Simulation summary

4H-SiC, substitutional boron on the carbon site neighboring substitutional phosphorus on the carbon site, 4H polytype, charge 0, on the C site with 4 Si at 1.89 Å and the C site with 4 Si at 1.88 to 1.90 Å, atom: P with 4 Si at 2.14 to 2.15 Å, part of the defect; r²SCAN; ground-state q_Bader(P) -2.02 e
pristine tungsten (110) substrate, P atom (bonded to 3 H, and to W of the surface) of intact adsorbed PH3, adsorption density 0.88 nm⁻²; r2SCAN on r2SCAN+rVV10 geometries (remark: at best metastable, as a reacted form is lower); ground-state partial charge on P from Bader analysis 1.39 e; Q_Bader of P (final state, incl. core-hole charge) 0.15 e; number of electrons gained by the adsorbate on core-hole formation from Bader analysis, which overestimates the charge transfer 0.73
zinc-blende InP (space group F-43m), Se on P's site next to a vacancy of In, charge -2; r²SCAN; mean Bader charge on 3 P atoms at 2.8 Å from the defect centre -0.67 e; mean Bader charge on 3 In atoms at 3.3 Å from the defect centre 0.85 e; mean Bader charge on 6 In atoms at 4.2 Å from the defect centre 0.79 e; mean Bader charge on 3 In atoms at 5.0 Å from the defect centre 0.79 e
zinc-blende GaP, substitutional magnesium on the gallium site neighboring the phosphorus vacancy, charge -2, atom: P with 3 Ga at 2.32 to 2.34 Å and 1 Mg at 2.52 Å, 2.5 Å from the defect; r²SCAN; ground-state q_Bader(P) -1.02 e; change in P Bader charge relative to the perfect crystal -0.22 e